Simulation summary

vdW-DF-cx predicts that neutral C$_{W}$ (site 2 of 2) in WSiC$_2$ (P3m1, trigonal) (simulation box of 32 atoms) has a density of states N(E) averaged over approximately E$_F$ ± 0.4 eV of 0.300 states/eV per atom.